{"compound": "YCoC", "space_group": "#131", "method": "DFT (r2SCAN)", "vib. free energy (50 K) [meV atom⁻¹]": 59, "vib. free energy (100 K) [meV atom⁻¹]": 56, "vib. free energy (200 K) [meV atom⁻¹]": 44, "vib. free energy (298 K) [meV atom⁻¹]": 24, "vib. free energy (600 K) [meV atom⁻¹]": -76, "vib. free energy (1000 K) [meV atom⁻¹]": -265}
{"compound": "Y3WO6(BO3)", "space_group": "#173", "method": "DFT (r2SCAN)", "vib. free energy (50 K) [meV atom⁻¹]": 78, "vib. free energy (100 K) [meV atom⁻¹]": 76, "vib. free energy (200 K) [meV atom⁻¹]": 68, "vib. free energy (298 K) [meV atom⁻¹]": 52, "vib. free energy (600 K) [meV atom⁻¹]": -29, "vib. free energy (1000 K) [meV atom⁻¹]": -190}
{"compound": "C8H24Cl4N2Pb", "space_group": "#36", "method": "r2SCAN+rVV10", "vib. free energy (50 K) [meV atom⁻¹]": 232, "vib. free energy (100 K) [meV atom⁻¹]": 230, "vib. free energy (200 K) [meV atom⁻¹]": 221, "vib. free energy (298 K) [meV atom⁻¹]": 209, "vib. free energy (600 K) [meV atom⁻¹]": 153, "vib. free energy (1000 K) [meV atom⁻¹]": 44}
{"compound": "L21 Rh2CuSn", "method": "DFT (r2SCAN)", "vib. free energy (50 K) [meV atom⁻¹]": 29, "vib. free energy (100 K) [meV atom⁻¹]": 25, "vib. free energy (200 K) [meV atom⁻¹]": 6, "vib. free energy (298 K) [meV atom⁻¹]": -24, "vib. free energy (600 K) [meV atom⁻¹]": -159, "vib. free energy (1000 K) [meV atom⁻¹]": -399}
{"compound": "HgZnTe2", "space_group": "Pna21", "method": "r2SCAN+rVV10", "vib. free energy (50 K) [meV atom⁻¹]": 17, "vib. free energy (100 K) [meV atom⁻¹]": 9, "vib. free energy (200 K) [meV atom⁻¹]": -23, "vib. free energy (298 K) [meV atom⁻¹]": -67, "vib. free energy (600 K) [meV atom⁻¹]": -245, "vib. free energy (1000 K) [meV atom⁻¹]": -540}
{"compound": "Rb2PdP2", "space_group": "#63", "method": "r2SCAN+rVV10", "vib. free energy (50 K) [meV atom⁻¹]": 27, "vib. free energy (100 K) [meV atom⁻¹]": 20, "vib. free energy (200 K) [meV atom⁻¹]": -6, "vib. free energy (298 K) [meV atom⁻¹]": -43, "vib. free energy (600 K) [meV atom⁻¹]": -198, "vib. free energy (1000 K) [meV atom⁻¹]": -464}
{"compound": "Ni2TiIn", "space_group": "#225", "method": "DFT (r2SCAN)", "vib. free energy (50 K) [meV atom⁻¹]": 29, "vib. free energy (100 K) [meV atom⁻¹]": 25, "vib. free energy (200 K) [meV atom⁻¹]": 5, "vib. free energy (298 K) [meV atom⁻¹]": -25, "vib. free energy (600 K) [meV atom⁻¹]": -163, "vib. free energy (1000 K) [meV atom⁻¹]": -404}
{"compound": "tetragonal chalcocite (Cu2S)", "method": "DFT (r2SCAN)", "vib. free energy (50 K) [meV atom⁻¹]": 31, "vib. free energy (100 K) [meV atom⁻¹]": 26, "vib. free energy (200 K) [meV atom⁻¹]": 6, "vib. free energy (298 K) [meV atom⁻¹]": -25, "vib. free energy (600 K) [meV atom⁻¹]": -163, "vib. free energy (1000 K) [meV atom⁻¹]": -406}
{"compound": "Nb4B3C2", "space_group": "#63", "method": "DFT (r2SCAN)", "vib. free energy (50 K) [meV atom⁻¹]": 79, "vib. free energy (100 K) [meV atom⁻¹]": 78, "vib. free energy (200 K) [meV atom⁻¹]": 72, "vib. free energy (298 K) [meV atom⁻¹]": 60, "vib. free energy (600 K) [meV atom⁻¹]": -12, "vib. free energy (1000 K) [meV atom⁻¹]": -161}
{"compound": "EuCdB5O10", "space_group": "P21/c", "method": "DFT (r2SCAN)", "vib. free energy (50 K) [meV atom⁻¹]": 112, "vib. free energy (100 K) [meV atom⁻¹]": 111, "vib. free energy (200 K) [meV atom⁻¹]": 105, "vib. free energy (298 K) [meV atom⁻¹]": 95, "vib. free energy (600 K) [meV atom⁻¹]": 35, "vib. free energy (1000 K) [meV atom⁻¹]": -93}
{"compound": "Na2U2SiO8F2", "space_group": "#141", "method": "DFT (r2SCAN)", "vib. free energy (50 K) [meV atom⁻¹]": 64, "vib. free energy (100 K) [meV atom⁻¹]": 61, "vib. free energy (200 K) [meV atom⁻¹]": 48, "vib. free energy (298 K) [meV atom⁻¹]": 27, "vib. free energy (600 K) [meV atom⁻¹]": -73, "vib. free energy (1000 K) [meV atom⁻¹]": -262}
{"compound": "Cd3ZnS4", "space_group": "P-43m", "method": "DFT (r2SCAN)", "vib. free energy (50 K) [meV atom⁻¹]": 33, "vib. free energy (100 K) [meV atom⁻¹]": 28, "vib. free energy (200 K) [meV atom⁻¹]": 7, "vib. free energy (298 K) [meV atom⁻¹]": -24, "vib. free energy (600 K) [meV atom⁻¹]": -161, "vib. free energy (1000 K) [meV atom⁻¹]": -402}
{"compound": "half-Heusler FeZrTe", "method": "DFT (r2SCAN)", "vib. free energy (50 K) [meV atom⁻¹]": 35, "vib. free energy (100 K) [meV atom⁻¹]": 32, "vib. free energy (200 K) [meV atom⁻¹]": 17, "vib. free energy (298 K) [meV atom⁻¹]": -9, "vib. free energy (600 K) [meV atom⁻¹]": -132, "vib. free energy (1000 K) [meV atom⁻¹]": -353}
{"compound": "Te2O3F2", "space_group": "#2", "method": "r2SCAN+rVV10", "vib. free energy (50 K) [meV atom⁻¹]": 58, "vib. free energy (100 K) [meV atom⁻¹]": 56, "vib. free energy (200 K) [meV atom⁻¹]": 44, "vib. free energy (298 K) [meV atom⁻¹]": 23, "vib. free energy (600 K) [meV atom⁻¹]": -77, "vib. free energy (1000 K) [meV atom⁻¹]": -266}
{"compound": "RbTlO2", "space_group": "#166", "method": "DFT (r2SCAN)", "vib. free energy (50 K) [meV atom⁻¹]": 38, "vib. free energy (100 K) [meV atom⁻¹]": 35, "vib. free energy (200 K) [meV atom⁻¹]": 17, "vib. free energy (298 K) [meV atom⁻¹]": -11, "vib. free energy (600 K) [meV atom⁻¹]": -137, "vib. free energy (1000 K) [meV atom⁻¹]": -363}
{"compound": "HfZrO4", "space_group": "#65", "method": "DFT (r2SCAN)", "vib. free energy (50 K) [meV atom⁻¹]": 65, "vib. free energy (100 K) [meV atom⁻¹]": 63, "vib. free energy (200 K) [meV atom⁻¹]": 54, "vib. free energy (298 K) [meV atom⁻¹]": 38, "vib. free energy (600 K) [meV atom⁻¹]": -49, "vib. free energy (1000 K) [meV atom⁻¹]": -220}
{"compound": "Ga2SnTe", "space_group": "#122", "method": "r2SCAN+rVV10", "vib. free energy (50 K) [meV atom⁻¹]": 24, "vib. free energy (100 K) [meV atom⁻¹]": 17, "vib. free energy (200 K) [meV atom⁻¹]": -8, "vib. free energy (298 K) [meV atom⁻¹]": -45, "vib. free energy (600 K) [meV atom⁻¹]": -201, "vib. free energy (1000 K) [meV atom⁻¹]": -467}
{"compound": "Y3Rh3Ga8", "space_group": "#71", "method": "DFT (r2SCAN)", "vib. free energy (50 K) [meV atom⁻¹]": 27, "vib. free energy (100 K) [meV atom⁻¹]": 23, "vib. free energy (200 K) [meV atom⁻¹]": 3, "vib. free energy (298 K) [meV atom⁻¹]": -28, "vib. free energy (600 K) [meV atom⁻¹]": -169, "vib. free energy (1000 K) [meV atom⁻¹]": -414}
{"compound": "Ca2Cu2ZrS5", "space_group": "#12", "method": "DFT (r2SCAN)", "vib. free energy (50 K) [meV atom⁻¹]": 35, "vib. free energy (100 K) [meV atom⁻¹]": 31, "vib. free energy (200 K) [meV atom⁻¹]": 14, "vib. free energy (298 K) [meV atom⁻¹]": -14, "vib. free energy (600 K) [meV atom⁻¹]": -141, "vib. free energy (1000 K) [meV atom⁻¹]": -368}
{"compound": "BeZnSn2As4", "space_group": "#121", "method": "DFT (r2SCAN)", "vib. free energy (50 K) [meV atom⁻¹]": 36, "vib. free energy (100 K) [meV atom⁻¹]": 32, "vib. free energy (200 K) [meV atom⁻¹]": 13, "vib. free energy (298 K) [meV atom⁻¹]": -15, "vib. free energy (600 K) [meV atom⁻¹]": -145, "vib. free energy (1000 K) [meV atom⁻¹]": -376}
{"compound": "β-B6O", "method": "DFT (r2SCAN)", "vib. free energy (50 K) [meV atom⁻¹]": 139, "vib. free energy (100 K) [meV atom⁻¹]": 139, "vib. free energy (200 K) [meV atom⁻¹]": 138, "vib. free energy (298 K) [meV atom⁻¹]": 135, "vib. free energy (600 K) [meV atom⁻¹]": 103, "vib. free energy (1000 K) [meV atom⁻¹]": 16}
{"compound": "SrCoN3", "space_group": "#12", "method": "DFT (r2SCAN)", "vib. free energy (50 K) [meV atom⁻¹]": 76, "vib. free energy (100 K) [meV atom⁻¹]": 73, "vib. free energy (200 K) [meV atom⁻¹]": 60, "vib. free energy (298 K) [meV atom⁻¹]": 39, "vib. free energy (600 K) [meV atom⁻¹]": -60, "vib. free energy (1000 K) [meV atom⁻¹]": -244}
{"compound": "PrCoSi", "space_group": "#129", "method": "r2SCAN+rVV10", "vib. free energy (50 K) [meV atom⁻¹]": 39, "vib. free energy (100 K) [meV atom⁻¹]": 36, "vib. free energy (200 K) [meV atom⁻¹]": 20, "vib. free energy (298 K) [meV atom⁻¹]": -5, "vib. free energy (600 K) [meV atom⁻¹]": -125, "vib. free energy (1000 K) [meV atom⁻¹]": -343}
{"compound": "Gd2Ge2O7", "space_group": "#92", "method": "DFT (r2SCAN)", "vib. free energy (50 K) [meV atom⁻¹]": 67, "vib. free energy (100 K) [meV atom⁻¹]": 65, "vib. free energy (200 K) [meV atom⁻¹]": 55, "vib. free energy (298 K) [meV atom⁻¹]": 37, "vib. free energy (600 K) [meV atom⁻¹]": -53, "vib. free energy (1000 K) [meV atom⁻¹]": -228}
{"compound": "shandite Ni3Sn2S2", "method": "DFT (r2SCAN)", "vib. free energy (50 K) [meV atom⁻¹]": 32, "vib. free energy (100 K) [meV atom⁻¹]": 28, "vib. free energy (200 K) [meV atom⁻¹]": 8, "vib. free energy (298 K) [meV atom⁻¹]": -23, "vib. free energy (600 K) [meV atom⁻¹]": -159, "vib. free energy (1000 K) [meV atom⁻¹]": -398}
{"compound": "WGe2", "space_group": "#62", "method": "DFT (r2SCAN)", "vib. free energy (50 K) [meV atom⁻¹]": 35, "vib. free energy (100 K) [meV atom⁻¹]": 32, "vib. free energy (200 K) [meV atom⁻¹]": 17, "vib. free energy (298 K) [meV atom⁻¹]": -8, "vib. free energy (600 K) [meV atom⁻¹]": -130, "vib. free energy (1000 K) [meV atom⁻¹]": -349}
{"compound": "Co(BF4)2", "space_group": "C2/c", "method": "r2SCAN+U+rVV10", "vib. free energy (50 K) [meV atom⁻¹]": 84, "vib. free energy (100 K) [meV atom⁻¹]": 81, "vib. free energy (200 K) [meV atom⁻¹]": 71, "vib. free energy (298 K) [meV atom⁻¹]": 53, "vib. free energy (600 K) [meV atom⁻¹]": -33, "vib. free energy (1000 K) [meV atom⁻¹]": -199}
{"compound": "(H3O)Nd(SO4)2", "space_group": "#14", "method": "r2SCAN+rVV10", "vib. free energy (50 K) [meV atom⁻¹]": 135, "vib. free energy (100 K) [meV atom⁻¹]": 134, "vib. free energy (200 K) [meV atom⁻¹]": 126, "vib. free energy (298 K) [meV atom⁻¹]": 113, "vib. free energy (600 K) [meV atom⁻¹]": 45, "vib. free energy (1000 K) [meV atom⁻¹]": -92}
{"compound": "SrCaCdP2", "space_group": "Cmc21", "method": "r2SCAN+rVV10", "vib. free energy (50 K) [meV atom⁻¹]": 32, "vib. free energy (100 K) [meV atom⁻¹]": 28, "vib. free energy (200 K) [meV atom⁻¹]": 9, "vib. free energy (298 K) [meV atom⁻¹]": -21, "vib. free energy (600 K) [meV atom⁻¹]": -155, "vib. free energy (1000 K) [meV atom⁻¹]": -391}
{"compound": "AgCdInS3", "space_group": "#8", "method": "r2SCAN+rVV10", "vib. free energy (50 K) [meV atom⁻¹]": 31, "vib. free energy (100 K) [meV atom⁻¹]": 24, "vib. free energy (200 K) [meV atom⁻¹]": 1, "vib. free energy (298 K) [meV atom⁻¹]": -33, "vib. free energy (600 K) [meV atom⁻¹]": -180, "vib. free energy (1000 K) [meV atom⁻¹]": -434}
{"compound": "Ba3SrS4", "space_group": "#65", "method": "r2SCAN+rVV10", "vib. free energy (50 K) [meV atom⁻¹]": 25, "vib. free energy (100 K) [meV atom⁻¹]": 20, "vib. free energy (200 K) [meV atom⁻¹]": -2, "vib. free energy (298 K) [meV atom⁻¹]": -36, "vib. free energy (600 K) [meV atom⁻¹]": -184, "vib. free energy (1000 K) [meV atom⁻¹]": -440}
{"compound": "NaSnN", "space_group": "#186", "method": "r2SCAN+rVV10", "vib. free energy (50 K) [meV atom⁻¹]": 48, "vib. free energy (100 K) [meV atom⁻¹]": 45, "vib. free energy (200 K) [meV atom⁻¹]": 32, "vib. free energy (298 K) [meV atom⁻¹]": 9, "vib. free energy (600 K) [meV atom⁻¹]": -100, "vib. free energy (1000 K) [meV atom⁻¹]": -302}